Calculated properties

Within DFT (r2SCAN), YTaN2O (P3221) (remark: doubtful: it includes the strain energy of another functional's geometry) is found to have a structural energy difference relative to the Fmmm form of -11.11 meV atom⁻¹.